| formula | symmetry | system | theory | remark | result |
|---|---|---|---|---|---|
| AlGa5Si6P6 | Cm | - | r2SCAN | - | cell volume per atom 20.3 Å³/atom |
| HfZr2S2TeSe3 | Cm | - | r2SCAN+D3(BJ) | - | cell volume per atom 25.6 Å³/atom |
| CaMoO4 | I41/amd | (110) surface, 5.2 Å film | MS1 | doubtful: it includes the strain energy of another functional's geometry | surface energy σ 0.50 J/m^2 |
| K4Si2As3P | Cm | - | HSE06 | doubtful: it includes the strain energy of another functional's geometry | mixing energy relative to K2SiP2 and K2SiAs2 in the Ibam structure 1.348 meV atom⁻¹ |